Simulation summary

Calculations on Be3Fe (space group P4/mmm) (-0.8% [110] uniaxial strain) with DFT (PBEsol) (remark: not the ground state) yield a mean transverse strain of 0.157 %.

Calculations on ordered Hg0.2Zn0.8Te (space group R3m) (+1.5% [1-100] uniaxial strain) with hybrid DFT (HSE06) yield a mean transverse strain of -0.413 %.